{"formula": "F3GeTl", "sg": "P1", "xc": "r²SCAN", "calculated Eg [eV]": 3.83}
{"formula": "CrRu3", "sg": "P6_3/mmc", "xc": "PBEsol", "calculated Eg [eV]": 0.00}
{"formula": "O9V4", "sg": "Pnma", "xc": "HSE06", "calculated Eg [eV]": 0.00}
{"formula": "AsGaOSr", "sg": "P6_3mc", "xc": "HSE06", "calculated Eg [eV]": 2.15}
{"formula": "LiLaW2O8 (lithium lanthanum double tungstate)", "sg": "P-1", "xc": "r2SCANh", "calculated Eg [eV]": 4.88}
{"formula": "AgBi3O6", "sg": "P2/m", "xc": "r2SCANh", "calculated Eg [eV]": 1.40}
{"formula": "AlInN2", "sg": "Pmc2_1", "xc": "r2SCAN+rVV10", "calculated Eg [eV]": 1.77, "experiment": "Al0.5In0.5N (alloy, wurtzite, P63mc): optical gap 2.56 eV (film, sputtered on sapphire, degenerate n-type 10^20-10^21 cm-3, Burstein-Moss shifted)"}
{"formula": "HfP2Sr", "sg": "I-42d", "xc": "HSE06", "calculated Eg [eV]": 1.73}
{"formula": "Li4PbO4 (lithium orthoplumbate)", "sg": "Cmcm", "xc": "HSE06", "calculated Eg [eV]": 3.01}
{"formula": "double perovskite barium zinc tungstate", "xc": "HSE06", "calculated Eg [eV]": 4.59}
{"formula": "AsCdGePSn", "sg": "P1", "xc": "HSE06", "remark": "without spin-orbit coupling", "calculated Eg [eV]": 0.06}
{"formula": "AuLa3O", "sg": "Pnma", "xc": "HSE06", "calculated Eg [eV]": 0.00}